{"compound": "hydrogen-covered GaP(001)-(2×2) surface", "system": "reaction Zn(C2H5)2(g) + H* → ZnC2H5* + C2H6(g) (exchange with a surface group; the molecule's C atom bonds to the surface group's H atom, and the rest of the molecule stays on the surface) at a surface P atom, one H on each dimer, 1.18 nm² cell", "method": "r²SCAN+rVV10", "remark": "its k-points omit Γ, so the gap may be too wide", "lowest unoccupied level of the slab (after the step, with any gaseous product gone, relative to vacuum) [eV]": -2.96}